Calculated properties

We ran HSE06 on the (1 1 0) surface plane of Ba1 La2 Zn3 (P4/mmm, No. 123) (10.7 Å film) (remark: doubtful) and found that its density of states within about 0.2 eV of the Fermi level is 0.640 states/eV per atom.

We ran PBEsol on the (0 0 1) surface plane of Cr1 Rh2 (I4/mmm, No. 139) (11.0 Å film) and found that its density of states within about 0.2 eV of the Fermi level is 1.209 states/eV per atom.